Calculated properties

When LiZrPtGa [F-43m] is calculated with BLYP, the V/N is 16.7 A^3/atom. We ran HSE06 on Mg2ZnO3 [Cmcm] and found that its calculated minimum direct energy gap is 4.482 eV.